Computed values

zinc blende Al0.83Sc0.17N with Lu on 16.7% of the cation sites, stress-free, one quasi-random Al32Sc8Lu8N48 cell by r2SCAN+rVV10 => effective coordination number of N 3.8, mean bond length of N 1.960 Å
amorphous InGaZnO4 of low density (5.53 g/cm³), Zn atom (bonded to 4 O; 3.54 Å from the defect) at an O vacancy holding two H (charge 0; as two H on metals; the missing O was bonded to 2 In, 1 Ga and 1 Zn; nearest metals Ga at 1.7 Å, Zn at 2.1 Å, In at 2.5 Å, In at 2.8 Å and Ga at 2.9 Å) by r²SCAN (remark: such values missed their lab check; a learned potential made the glass) => quadrupole coupling C_Q of ⁶⁷Zn 32.2 MHz, field-gradient asymmetry η 0.32
As substituting for Si at the Σ9 (221)[1-10] symmetric tilt grain boundary in fluorite CoSi2, one Si atom replaced by solute per 1.27 nm² of GB, 0.2 Å from the boundary plane by r²SCAN (remark: not checked against measurements) => segregation energy from a substitutional site in bulk CoSi2 (negative if bound) -0.29 eV
rutile SnO₂ (space group P4₂/mnm), point defect Al_Sn, at the chemical-potential limit giving the lowest formation energy, Δμ(Al) = -6.62 eV, Δμ(Sn) = -3.41 eV (elemental references) by r2SCAN with HSE06 band edges (remark: not checked against measurements) => formation energy with Fermi level at valence band top (charge +1) 2.17 eV, formation energy with Fermi level at valence band top (charge 0) 2.19 eV, formation energy with Fermi level at valence band top (charge -1) 3.32 eV, formation energy with Fermi level in mid gap 1.89 eV
third transition state in the aqueous cleavage of the Si-O bond of Si(OH)3-OSiH3 (a cluster model of SiO2) by water, 3 further explicit waters, in pure water, associative path; at this point: H transfer by ωB97M-V/SMD//B3LYP-D4 => Si-O Wiberg bond order (bond to the leaving group) 0.42, intrinsic atomic orbital charge on the central Si 1.87 e, intrinsic atomic orbital charge on the leaving O -0.91 e
gaseous Pd(allyl)⁻, singlet, rearranged, anion of: (allyl)palladium by r2SCAN-D4//ωB97X-D3(BJ) => electronic energy of the triplet relative to the singlet 0.41 eV
Si–O bond cleavage in Si(OH)F₂-OSiH₃ (a cluster model of SiO₂) by OH⁻ in aqueous solution, extra explicit waters: 3, etchant: 1 M, mechanism: associative by r2SCAN-D4/SMD//B3LYP-D4 (remark: this method missed its lab check) => Gibbs energy of the reactant complex relative to the separated reactants (25 °C) -39.1 kJ/mol, Gibbs energy of the first transition state relative to the separated reactants (Si-O forms and 2 H transfers, 25 °C) 11.7 kJ/mol, Gibbs energy of the intermediate relative to the separated reactants (adduct, 25 °C) -54.6 kJ/mol, Gibbs energy of the second transition state relative to the separated reactants (Si-O breaks, 25 °C) -3.9 kJ/mol, Gibbs energy of the product complex relative to the separated reactants (25 °C) -47.5 kJ/mol
adsorbate-free Mo(110) against non-crystalline Si₃N₄ with 4.3 NH₂ and 4.3 NH per square nanometre, initial uptake of tetrakis(dimethylamido)molybdenum after the inhibitor aniline (100 Pa; a full layer wherever it stays), 10 Pa precursor partial pressure by transition-state theory on optB88-vdW//r2SCAN+rVV10 (no better than guessing on published processes) (remark: r2SCAN+rVV10 missed its lab check on sticking probabilities; first steps on ideal surfaces, not a film's selectivity; one patch of a glass that a learned potential made; the reference surface relaxed to a lower form; the slab has a lower form; this approach missed its lab check on selectivity) => log10 of the uptake rate on Mo(110) over that on Si3N4 (150 °C) -14.7, log10 of the uptake rate on Mo(110) over that on Si3N4 (250 °C) -12.4, log10 of the uptake rate on Mo(110) over that on Si3N4 (350 °C) -10.8
N–O bond cleavage in adsorbed NO, leaving N* and O*, on Mo₅Si₃(110) with Si termination by harmonic transition-state theory on rev-vdW-DF2 (remark: this method missed its lab check on barriers) => log10 of the forward rate constant in s⁻¹ (200 °C) 10.2, log10 of the forward rate constant in s⁻¹ (300 °C) 10.8, log10 of the forward rate constant in s⁻¹ (400 °C) 11.2, log10 of the backward rate constant in s⁻¹ (300 °C, per site at unit coverages) -12.9
Si(OSiH₃)₂F–OSiH₃ + H2O (aqueous Si–O cleavage assisted by H₂SO₄, SiO₂ cluster model), 1 M pre-complexed etchant, +3 explicit H2O, associative route by ωB97M-V/SMD//B3LYP-D4 (remark: this method missed its lab check) => electronic energy of the reactant complex relative to the separated reactants -37.1 kJ/mol, electronic energy of the first transition state relative to the separated reactants (Si-O forms) -8.0 kJ/mol, electronic energy of the first intermediate relative to the separated reactants (adduct) -16.1 kJ/mol, electronic energy of the second transition state relative to the separated reactants (2 H transfers) 15.3 kJ/mol, electronic energy of the second intermediate relative to the separated reactants (adduct) -7.4 kJ/mol, electronic energy of the third transition state relative to the separated reactants (Si-O breaks) -3.5 kJ/mol
substitutional F at the O site in a-InGaZnO with In:Ga:Zn = 4:1:1, where the host O had one 2.02 Å bond to Zn and three bonds to In of 2.16, 2.16 and 2.39 Å by HSE06 (remark: a learned potential made the glass; not checked against measurements; one site in one model; in a larger cell the conduction band may take its electrons) => transition level below conduction band (+1/-1) -0.82 eV
Mo(110) with 5.4 Cl per nm² on its terrace, etch step *MoOCl2 + *Cl → MoOCl3(g) (the Mo is an adatom, and takes Cl from the terrace), 1.12 nm² cell by RPBE//r2SCAN+rVV10 (remark: not checked against measurements; a structure isn't fully relaxed; the saddle may be that of another motion) => activation barrier (from an intermediate) 0.60 eV, reverse barrier (from an intermediate) 0.15 eV
zinc blende AlN with Si on 6.25% of the cation sites and compensating vacancies on 2.08% of the cation sites, stress-free, one quasi-random Al44Si3N48 cell by LDA (remark: not checked against measurements) => energy relative to the wurtzite phase 48.7 meV per formula unit
polar orthorhombic (Pca21) Hf0.5Zr0.5O2, (001) film at +3% biaxial strain, one quasi-random Hf16Zr16O64 cell, uniform polarization reversal with the polar and spacer layers swapping roles by r2SCAN+rVV10 (remark: not checked against measurements) => spontaneous polarization (half the charge switched along c) 40.9 μC/cm²
gaseous SiMe2I, name: iododimethylsilicon by ωB97X-D3(BJ) => Si-C distance (center to ligand) 1.874 Å, Si-I distance 2.437 Å, C-Si-C angle 111 degrees, C-Si-I angle 108 degrees
V_O in a-In-Ga-Zn-O (In:Ga:Zn = 1:3:2), sample #6 (168 atoms), Fermi level at the CBM, relative to ½O₂ by HISS (remark: a learned potential made the glass; not checked against measurements) => lowest formation energy plus long-range migration barrier (charge +2) 5.53 eV